Calculated properties

When oxygen interstitial near the heterointerface of an amorphous Al2O3 film on amorphous InGa3Zn2O8 (2.9 Å into the amorphous Al2O3 from interface 2, bonded to 2 O at charge +2, bonded to 3 Al at charge -2) is calculated with HSE06 hybrid DFT (remark: one site in one model; a metastable level; the glass itself may hold the carrier; this method missed its lab check; includes rebonding), the vertical trap level ET − EV(a-InGa3Zn2O8) for charge -1 → -2 is 3.73 eV, the lattice relaxation energy following the vertical -1 → -2 transition is 1.54 eV, the vertical trap level ET − EV(a-InGa3Zn2O8) for charge -2 → -1 is 0.71 eV, the lattice relaxation energy following the vertical -2 → -1 transition is 1.48 eV and the configuration coordinate displacement ΔQ for the -1/-2 transition is 5.2 amu^½ Å.